With hybrid DFT (HSE06), we obtain for the (11-20) SrCaZn2Sn2 surface (space group P3m1, trigonal) (7.0 Å film) a theoretical E_gap of 0.00 eV.